compound, system, method, remark, "ΔSBH_n (top interface, relative to unmodified) [eV]"
(001)-oriented polar orthorhombic Hf0.5Zr0.5O2 (space group Pca2_1) between short-circuited titanium-terminated TiN(111) electrodes, "8 cation planes, ordered alloy model, TiN in the rock-salt structure strained to fit the film, abrupt interfaces with a single polar domain, P counted from cubic fluorite, top-interface first electrode plane with its metal swapped for Pt, polarized toward the top interface", TASK on r²SCAN+rVV10 geometries, not checked against measurements; an electrode reconstructed; the reference film became distorted at an interface, 2.79